Computed values

| compound | system | functional | remark | sublimation entropy ΔS_sub at 298 K and 1 bar [J/(mol K)] |
|---|---|---|---|---|
| solid Os(C8H10O)(acac)2 (C8H10O has SMILES C1=CC2CC=CC(C1)O2) | molecular crystal, space group P-1, Z = 2 in the primitive cell, hypothetical structure based on the Ru analogue | rev-vdW-DF2 | this method missed its lab check on differences between like compounds; probably too high, as the crystal has no thermal expansion or disorder | 256 |
| solid Re(C9H18N)O3 (C9H18N has SMILES CC1(C)CCCC(C)(C)[N-]1) | crystalline molecular solid, Pnma symmetry, primitive-cell Z = 4 | rev-vdW-DF2 | this method missed its lab check on differences between like compounds; probably too high, as the crystal has no thermal expansion or disorder | 212 |
| solid Os(C5Me5)H5 | molecular crystal, space group P21212, 4 formula units per primitive cell | rev-vdW-DF2 | this method missed its lab check on differences between like compounds; probably too high, as the crystal has no thermal expansion or disorder; a very soft mode may overstate the entropy and pressure | 194 |